Simulation summary

Crystal  System  Functional  Remark  Result
pre-reactive complex in the gas-phase reaction of Mo(CO)₅ with SiF(OH)(OSiH₃)₂ to give MoH(OSiF(OSiH₃)₂)(CO)₅  singlet; second reactant: a molecular model of a silanol beside a fluoride; surface modeled: silica  PW6B95-D3(BJ)//ωB97X-D3(BJ)  not checked against measurements  enthalpy at 298 K relative to the separated reactants -90.5 kJ/mol
the reaction AlH(CH3)2I* → AlH(CH3)2* + I* on Al-terminated Al3Ta(110)  -  rev-vdW-DF2  this method missed its lab check; the barrier may be too low, as DFT didn't follow the whole path  activation barrier from the adsorbed reactant 0.40 eV
the reaction CH2CO* + O* → CHCO* + OH* on W(110)  -  r²SCAN+rVV10//rev-vdW-DF2  the same calculation in rev-vdW-DF2 missed its lab check  activation barrier from the separately adsorbed reactants 1.61 eV
gaseous CH2CCHCCH  at 10 Pa with 100 Pa N₂ as the bath gas  unimolecular rate theory on ωB97M-V//PBE0-D3(BJ)  this method missed its lab check on main-group rates; faster routes may be missing  log10 of an upper bound on the total one-step unimolecular decomposition rate in s⁻¹ (100 °C) -32.7; log10 of an upper bound on the total one-step unimolecular decomposition rate in s⁻¹ (200 °C) -22.2; log10 of an upper bound on the total one-step unimolecular decomposition rate in s⁻¹ (300 °C) -15.4; log10 of an upper bound on the total one-step unimolecular decomposition rate in s⁻¹ (400 °C) -10.6; temperature at which an upper bound on the total one-step unimolecular decomposition rate reaches 0.01 s⁻¹ 700 °C
alpha-quartz SiO₂  complex of interstitial copper and nitrogen replacing oxygen, charge +2, C1 symmetry, local vibrational mode: the only one, in a phonon gap  r²SCAN  -  share of the mode's kinetic energy (on the defect's N) 0.58; share of the mode's kinetic energy (on a nearby O, the higher in share of 2 such) 0.10; share of the mode's kinetic energy (on a Si 1.75 Å from the defect's N) 0.10; share of the mode's kinetic energy (on a Si 1.76 Å from the defect's N) 0.08; share of the mode's kinetic energy (on a nearby O, the lower in share of 2 such) 0.07; angle of the motion from the c axis (for the defect's N) 54 degrees
amorphous indium-gallium oxide (3:1 In:Ga)  Ga atom (bonded to 4 O; 2.04 Å from the defect) at an O vacancy (charge +2; the missing O was bonded to 1 In and 2 Ga; nearest metals Ga at 2.0 Å, Ga at 2.1 Å, In at 2.2 Å, Ga at 3.2 Å and In at 3.2 Å)  r²SCAN  not checked against measurements; a learned potential made the glass; without the cell's charged background, about 0.2 eV higher per unit of positive charge; with the core hole its sign may differ  initial-state Ga 1s binding-energy shift (relative to its element's mean in the defect-free film) 0.28 eV; initial-state Ga 1s binding-energy shift (relative to the same atom without the defect) -0.04 eV
gas-phase ion-pair dissociation e⁻ + NO₂ → NO⁺ + O⁻ + e⁻  -  ωB97M-V//ωB97X-D3(BJ)  not checked against measurements  thermochemical threshold energy at 0 K 10.98 eV
low-density a-InGaZnO₄ (ρ = 5.24 g/cm³)  Ga atom (bonded to 4 O; 3.37 Å from the defect) at an O vacancy (charge +2; the missing O was bonded to 1 In, 1 Ga and 1 Zn; nearest metals In at 2.3 Å, Zn at 2.4 Å, Ga at 2.8 Å, In at 3.1 Å and Ga at 3.4 Å)  r²SCAN  such values missed their lab check; a learned potential made the glass  quadrupole coupling C_Q of ⁷¹Ga 17.9 MHz; field-gradient asymmetry η 0.43